When the recoil ejection of SiF from the surface of (111) face of silicon with every top atom singly terminated by hydrogen and a subsequent HF loading of 0.9 nm⁻² (individual trajectory after a 9.024 eV surface-normal kick toward the vacuum on SiF as a whole, linked to the slab by 3 Si–Si bonds, its Si located 1.63 Å below the uppermost atom, 1.15 nm² cell at 0 K) is calculated with r2SCAN molecular dynamics, the maximum restoring force on SiF is 4.69 eV/Å, the distance risen by the SiF when the restoring force peaks is 1.16 Å, the polar angle of the SiF flight direction upon escape from the surface is 1 °, the lateral center-of-mass kinetic energy of SiF upon detachment from the surface is 0.00 eV, the internal kinetic energy of SiF at the moment of escape is 0.01 eV and the Ek(slab) when the SiF gets clear of the surface is 0.84 eV.
When the recoil ejection of SiF from the surface of Si0.5Ge0.5(100)-(2×1), with one H on each dimer atom, then modified (H replaced by F: 3.3 per nm²) (7.502 eV center-of-mass recoil of SiF along the outward normal, with its Si atom 1.52 Å below the highest atom and 3 Si-Ge bonds to the substrate, cell area 1.22 nm², T = 0 K, one trajectory) is calculated with r2SCAN molecular dynamics, the maximum restoring force on SiF is 4.18 eV/Å, the distance risen by the SiF when the restoring force peaks is 1.05 Å, the polar angle of the SiF flight direction upon escape from the surface is 44 °, the lateral center-of-mass kinetic energy of SiF upon detachment from the surface is 0.43 eV, the internal kinetic energy of SiF at the moment of escape is 0.01 eV and the Ek(slab) when the SiF gets clear of the surface is 0.48 eV.